Calculated properties

1. In vacancy near the interface of pseudomorphic In0.5Ga0.5As on InP(001), depth 8.1 Å in In0.5Ga0.5As from interface 1, 4 As nearest neighbours: r2SCAN meta-GGA (remark: one site in one model; the same calculation in HSE06 missed its lab check) effective correlation energy U (charge -2) 0.22 eV